[r²SCAN+rVV10 with PBEsol's Born charges and ε∞] ZnO in the B1 (NaCl) phase, stress-free, space group Fm-3m, pseudocubic axes a ≤ b ≤ c, single domain at 0 K and fixed strain: static dielectric tensor component ε_aa = 21.5, b-axis static k value = 21.5, static dielectric constant along c = 21.5
[PBEsol on r²SCAN+rVV10 geometries] 180° wall between polar domains on the (10-10) plane of wurtzite Ga0.565Sc0.435N, IDB*-type inversion domain wall (zigzag), one random occupation of a 216-site cell (remark: not checked against measurements): E_DW = 187 mJ/m², mean E_b for domain wall motion by one step, wall kept flat = 224 mJ/m²
[HSE06 on r²SCAN geometries] amorphous oxide of In and Zn in the atomic ratio 1:3, Zn atom (bonded to 4 O; 2.59 Å from the defect) at interstitial H (charge -1; as a hydroxyl; nearest metals In at 2.3 Å, Zn at 2.4 Å, Zn at 2.6 Å, In at 2.7 Å and Zn at 2.7 Å) (remark: such values missed their lab check; a learned potential made the glass; it may ionize in a larger cell; metals trap two of the electrons, and in HSE06 such forms are almost never as stable as charge +1; the sign means little, as η is near 1): QCC C_Q for Zn-67 = -21.6 MHz
[HSE06 hybrid DFT] quartz (O2Si) [#154], Cu_i, charge 0, spin 1/2, about C2 symmetry, nucleus: O with 2 Si at 1.60 to 1.71 Å, 2.5 Å from the atom with the most spin, mean of 2 alike (remark: this charge is never the stable one): smallest-magnitude principal value of the ¹⁷O hyperfine tensor = -100 MHz, oxygen-17 hyperfine interaction tensor eigenvalue with the middle absolute value = -101 MHz, ¹⁷O principal hyperfine coupling constant (largest in magnitude) = -173 MHz, core-polarization contribution to the ¹⁷O isotropic hyperfine coupling constant = 18.5 MHz
[PBEsol on r²SCAN geometries] cubic NZr [#225], vacancy-mediated Al diffusion, Zr-site substitutional–vacancy pair, vacancy also on the Zr site (remark: not checked against measurements): solute–vacancy binding energy (positive = attractive) = 0.27 eV
[r2SCAN meta-GGA] Σ5 (310)[001] symmetrical tilt grain boundary of CsCl-type RuAl with interstitial carbon, with 3.55 solute atoms per square nanometre (remark: the solute changed the boundary's structure): shortest C–Ru interatomic distance = 1.97 Å, shortest C–Al interatomic distance = 2.29 Å, expansion normal to the boundary relative to the clean boundary = 0.18 Å
[ωB97M-V//ωB97X-D3(BJ)] gaseous AlCl3, name: aluminium trichloride: Al 3s component of the MO hosting the attached electron after geometry relaxation of the anion = 38 %, Al 3p component of the MO hosting the attached electron after geometry relaxation of the anion = 28 %, Cl 3p component of the MO hosting the attached electron after geometry relaxation of the anion = 24 %, share of the attached electron's orbital in the relaxed anion not accounted for by the isolated atoms' occupied shells = 9 %, rms radius of the anion orbital holding the extra electron after geometry relaxation = 2.0 Å
[ωB97X-D3(BJ)] Ta((CH3)3CN)(N(CH3)2)3 + NH3 → Ta((CH3)3CNH)(N(CH3)2)3(NH2) addition channel in the gas phase: partial charge on the product's tantalum atom (Hirshfeld scheme) = 0.72 e
[HSE06 ΔSCF on r²SCAN+rVV10 geometries] gaseous hydroxytrimethylsilane (SiMe3(OH)), C atom (bonded to 3 H and Si; one of 3 alike), isolated, in vacuum: vacuum-referenced C 1s core-level binding energy calibrated against one experimental peak = 289.91 eV, XPS chemical shift of C 1s vs. C bonded to 4 H in CH4(g) = -0.93 eV
[RPBE//PBE0-D3(BJ)] gas-phase reaction Si(CH3)3(OC(CH3)(CHC(CH3)(O))) → Si(CH2)(CH3)(OC(CH3)(CHC(CH3)(O))) + CH4 (remark: not checked against measurements): heat of reaction, ΔH, at 298 K = 94.8 kJ mol⁻¹
[r²SCAN+rVV10] Co_S in free-standing monolayer 2H-WS2 (remark: not checked against measurements): formation energy when neutral (from hcp Co and α-S) = 4.30 eV
[r²SCAN ΔSCF on r²SCAN+rVV10 geometries] amorphous InGaZnO4 surface at a coverage of 6.9 OH per nm², surface O atom (bonded to Zn and Ga, and to O of the adsorbate; 0.6 Å below the adsorbate-free surface's top heavy atom) beside intact adsorbed O3, adsorption density 0.86 nm⁻² (remark: its lab check passed, but had no case like this; one small patch, and a learned potential made the glass; the surface is metastable, as it has a lower form; a bond of the surface opens; less sure, as electrons probably drifted into a level that the hole pulls down): E_B(O 1s) (adsorbate-free surface E_vac = 0, calibrated to one experimental line) = 536.86 eV, ΔE_B(O 1s) relative to the substrate line = 2.31 eV, final-state component of the O 1s CLS (referenced to the substrate line) = 0.36 eV
[transition-state theory on r²SCAN+rVV10] H-passivated Si(100)-2×1 with each dimer atom bonded to one H, reaction Si-H* + MoCl5 → Si-MoCl4* + HCl at a full inhibitor layer of butylphosphonic acid (bound by BuPO3H2 + H* → PC4H10O3* + H2; 5.1 per nm²), 1.18 nm² slab cell, gas phase at 10 Pa (remark: not checked against measurements; a surface atom is drawn up, over an unknown barrier; from a constrained structure, not a true saddle; its electronic state is in doubt; other bonds change too; with estimated vibrations): log₁₀ of the Arrhenius prefactor for the surface reaction starting from the adsorbed state, in s⁻¹, at 400 °C = 12.7, log10(k/s⁻¹) from the adsorbed state at 400 °C = -18.0
[PBE0-D3(BJ)//ωB97X-D3(BJ)] the gas-phase ion-pair formation e⁻ + TiF3(NH3) → TiF3⁻ + NH3⁺ + e⁻ (remark: not checked against measurements): minimum energy thermochemically required for the reaction at 0 K = 10.11 eV
[rev-vdW-DF2] (0001) face of bare ruthenium, ordered monolayer of the carboxylic acid C13H23F3O2 (R-COOH → RCOO* + ½ H2, R = 12,12,12-trifluorododecyl), coverage 4.54 molecules nm⁻², 2 per surface cell (remark: this kind of calculation missed its lab check; such tilts were far too large): mean polar angle of the tail axes w.r.t. the surface normal = 37.5 °
[GGA-PBEsol] Ag adatom on bare MgO(100), adsorbed without reacting with the surface (remark: the same calculation in r2SCAN+rVV10 missed its lab check): energy released on adsorbing a free atom from vacuum (positive if exothermic) = 0.63 eV
[transition-state theory on optB88-vdW//r²SCAN+rVV10] bare copper(111), reaction HfCl4 → HfCl3* + Cl* at a full inhibitor layer of pyrrole (bound by pyrrole → C4H4N* + ½ H2; 4.0 per nm²), less one molecule per cell,, 1.48 nm² slab cell, gas phase at 10 Pa (remark: not checked against measurements; an unconfirmed saddle; the inhibitors move aside, over an unknown barrier; the product can fall back, so it assumes a further step that takes 1 s; with estimated vibrations): log₁₀ of the net reaction rate per surface site (s⁻¹) at 150 °C, side reactions ignored = -5.1, log₁₀ of the net reaction rate per surface site (s⁻¹) at 250 °C, side reactions ignored = -3.9, log₁₀ of the net reaction rate per surface site (s⁻¹) at 350 °C, side reactions ignored = -3.2
[r²SCAN+rVV10] SiHCl3 adsorbate on the clean (110) surface of molybdenum, molecular adsorbate, areal density 0.89 nm⁻² (remark: at best metastable, as a reacted form is lower in r2SCAN+rVV10): net charge of the adsorbed species by Bader partitioning = -0.14 e, change in work function on adsorption (ΔΦ) = -1.09 eV
[scalar-relativistic CCSD(T)] pair of neutral Li and Ta atoms in vacuum, lowest electronic state found, relative to the separated-atom limit (remark: not checked against measurements; lacks spin-orbit coupling, which matters here): interaction energy at a separation of 0.7 Å = 121.2 eV, interaction energy at a separation of 0.8 Å = 75.18 eV, interaction energy at a separation of 0.9 Å = 47.27 eV, interaction energy at a separation of 1 Å = 29.81 eV, interaction energy at a separation of 1.1 Å = 18.91 eV, interaction energy at a separation of 1.2 Å = 12.16 eV
[ωB97X-D3(BJ)] gaseous MoCp(allyl), name: (allyl)(cyclopentadienyl)molybdenum (remark: a ground state's spin is unsure): distance from the Mo centre to the nearest ligand C atom = 2.095 Å, longest center-to-ligand Mo–C distance = 2.352 Å, Cp-Mo-allyl angle = 148 degrees
[HSE06 on r²SCAN geometries] amorphous mixed oxide of indium, gallium and zinc in the atomic proportions 1:1:4, O atom (bonded to 1 In and 3 Zn; to 3 Zn without the defect; 3.99 Å from the defect) at an O vacancy (charge +2; the missing O was bonded to 1 In, 1 Ga and 2 Zn; nearest metals Ga at 2.0 Å, Zn at 2.1 Å, Zn at 2.6 Å, In at 2.7 Å and Zn at 3.2 Å) (remark: such values missed their lab check; a learned potential made the glass; includes a lasting rearrangement of the glass; the sign means little, as η is near 1): ¹⁷O quadrupolar coupling constant C_Q = 2.09 MHz
[vdW-DF2] AlEt3 adsorbed on TiN(111), with a full layer of NH in the places of the next N, molecular adsorbate, areal density 1.08 nm⁻² (remark: not checked against measurements; an idealized termination; counts from the monomer, though the vapour can be largely dimers): electronic adsorption energy ΔE_ads, exothermic negative = -0.57 eV
[B3LYP-D4/C-PCM] first intermediate in the aqueous cleavage of the Si-O bond of Si(OSiH3)(OH)2-OSiH3 (a cluster model of SiO2) by water (helped by acetic acid), 3 further explicit waters, etchant at 1 mol/L, associative path; at this point: adduct: distance between the central Si and the leaving O = 1.663 Å
[optB88-vdW//rev-vdW-DF2] HCO(ads) → CH(ads) + O(ads) on Rh(111) at an O precoverage of 7.9 nm⁻², 1.01 nm² of surface per periodic cell (remark: the same calculation in rev-vdW-DF2 missed its lab check on clean surfaces' barriers; the layer rearranges into a higher form than its reference, and a lower one may exist; the search may have missed a lower arrangement of the layer): forward activation barrier from the adsorbed reactant = 1.97 eV, reverse activation barrier from the separately adsorbed products = 1.26 eV, ΔE_a,app (covered − clean), with gas-phase reference states = 1.56 eV